Simulation summary

At the r2SCAN level, the recoil ejection of N from the surface of GaN(0001), with three F for every four top Ga atoms (kick along the outward normal to the N atom, which has 4 N-Ga bonds to the surface and lies 2.34 Å below the highest atom, 1.05 nm² cell at 0 K) shows a mean length of its N-Ga bonds to the surface (before the kick) of 1.97 Å, a Bader charge of the kicked N (before the kick) of -1.55 e and a mean Bader charge of the Ga bonded to it (before the kick) of 1.70 e.